Computed values

Within r2SCAN, the (010) surface of Sc5SiTe5 (C2/m) (remark: on (010), N next to Sc, H to Sc and Si) is found to have a kinetic barrier to dissociation of surface-bound NH<sub>3</sub> with the r2SCAN meta-GGA of 1.24 eV, an E<sub>a</sub>(NH<sub>3</sub>(g) dissociative adsorption, r2SCAN) of 0.09 eV, a final-state energy for NH<sub>3</sub> dissociation onto adjacent sites (r2SCAN) of -0.41 eV and a r2SCAN TS energy for NH<sub>3</sub> dissociation relative to the gas-phase molecule and clean surface of 0.094 eV.

Within r2SCAN+rVV10, the (101) surface of AgGe2Te3 (Immm) is found to have a γ<sub>surf</sub> of 0.46 J/m2.

Zr<sub>2</sub>CoNi (Amm2) was studied in r2SCAN, where its shear modulus G equals 31 GPa and its elastic modulus (E) equals 87 GPa.

Sr<sub>2</sub>PtCu (P2<sub>1</sub>/m) was studied in r2SCAN, where its crystallographic density D<sub>x</sub> equals 6.65 g/cc, its energy relative to competing phases equals 2 meV per atom, its crystal binding energy relative to isolated atoms equals 3.83 eV per atom and its DOS at E<sub>F</sub> equals 0.36 per eV per atom.

Nb2Os (P42/mnm) was studied in r2SCAN, where its net magnetic moment μ equals 0.00 μ_B/atom.

Within r2SCAN, a (131)-oriented surface of CaCuSn<sub>3</sub> (Cmmm) is found to have a ΔE<sub>ads</sub> of undissociated NH<sub>3</sub> at the r²SCAN level of -0.91 eV.

Within HSE06, Li3Zn2SbO6 (C2/m) is found to have a theoretical min. direct gap of 4.77 eV and a bandgap calculated with spin–orbit coupling (SOC) of 4.60 eV.

Within r2SCAN, Sc<sub>4</sub>Ni<sub>2</sub>Hg<sub>5</sub> (I4/mmm) is found to have a crystallographic density D<sub>x</sub> of 9.95 g/cc, an energy relative to competing phases of 122 meV per atom, a crystal binding energy relative to isolated atoms of 2.84 eV per atom and a DOS at E<sub>F</sub> of 0.50 per eV per atom.

Within r2SCAN+rVV10, KNa<sub>3</sub>Al<sub>4</sub>S<sub>6</sub> (C2/m) is found to have a compression modulus of 39 GPa.

Within r2SCAN, FeGa<sub>4</sub>Al (I4/mcm) is found to have an elongation of the Wulff shape of 1.07, a flatness of the Wulff construction of 1, a percentage area of the main crystallographic form in the equilibrium habit of 21 %, a weighted surface energy of the Wulff shape of 1.04 J/m2, a 5 nm particle formation energy of 0.079 eV per atom and an equilibrium morphology sphericity of 0.97.

A native Be interstitial in BeZnGe<sub>2</sub>As<sub>4</sub> (I-42m) was studied in a hydrogen-like model (on r2SCAN's band mass) (remark: a hydrogen-like estimate), where its E<sub>C</sub> − E<sub>D</sub> equals 0.01 eV and its deepest defect level measured from the nearest band edge equals 0.04 eV.

Within r2SCAN, DyNi2P2 (I4/mmm, #139) is found to have a V/N of 13.8 Å3/atom.

Within the study of a defect (r2SCAN+rVV10, against HSE06's band edges), the C interstitial in Ag<sub>2</sub>CdGeTe<sub>3</sub>Se (Cm) is found to have a defect formation energy (DFE) with E<sub>F</sub> at the center of the band gap, under defect-favoring growth conditions of 3.81 eV and an interstitial E<sub>f</sub> at E<sub>F</sub> = E<sub>g</sub>/2 (elemental chemical potential) of 3.81 eV.

Within r2SCAN+U, the C interstitial in Ba<sub>6</sub>La<sub>2</sub>Fe<sub>4</sub>O<sub>15</sub> (Cc) is found to have an E<sub>b</sub> of one added C atom of -2.77 eV, a relaxation volume Ω<sub>rel</sub> of an interstitial carbon atom of 12.7 Å3 and a ΔM<sub>tot</sub> of the cell on adding one C atom of -2 μ_B.

Within LDA, a neutral Se vacancy in CdAlAsSe (R3m) is found to have a vacancy-induced change in total magnetic moment of 0.00 μ_B.

Within r2SCAN, the Ca interstitial in HfZr<sub>2</sub>N<sub>4</sub> (Cmcm) is found to have a relaxation volume Ω<sub>rel</sub> of an interstitial calcium atom of 23.3 Å3 and a ΔM<sub>tot</sub> of the cell on adding one Ca atom of 0.00 μ_B.

scheelite-type barium molybdate was studied in HSE06, where its theoretical min. direct gap equals 5.58 eV and its bandgap calculated with spin–orbit coupling (SOC) equals 5.57 eV. Experimentally, BaMoO4 (I41/a) has an optical gap of 4.3 eV (scheelite, powder, solid-state synthesis at 900 C, crystallite size 154 nm, UV-Vis absorption) and an optical gap of 4.47 eV (scheelite, powder, ball-milled 30 min at 850 rpm, crystallite size 27 nm, UV-Vis absorption).

Y2NiGaGe5 (Amm2) was studied in r2SCAN, where its E<sub>form</sub> equals -0.55 eV per atom.

Nb3P (I-4) was studied in r2SCAN, where its shear modulus G equals 78 GPa and its elastic modulus (E) equals 207 GPa.

Within r2SCANh, Bi<sub>2</sub>GeTe<sub>4</sub> (R-3m) is found to have a net magnetic moment μ of 0.00 μ_B/atom.

Within r2SCAN, LiTaTeO<sub>6</sub> (R3) is found to have a crystallographic density D<sub>x</sub> of 6.71 g/cc, an energy relative to competing phases of -18 meV per atom and a crystal binding energy relative to isolated atoms of 5.29 eV per atom.

Within r2SCAN, Ca<sub>7</sub>Sn<sub>16</sub>ReO<sub>32</sub> (Cm) is found to have a compression modulus of 78 GPa.

Within r2SCAN, a (100)-oriented surface of AuIn<sub>3</sub> (P4<sub>2</sub>/n) is found to have an E<sub>vac</sub> − E<sub>F</sub> of 4.06 eV.

Within r2SCAN, a (121)-oriented surface of samarium aluminate perovskite is found to have a γ<sub>surf</sub> of 1.63 J/m2.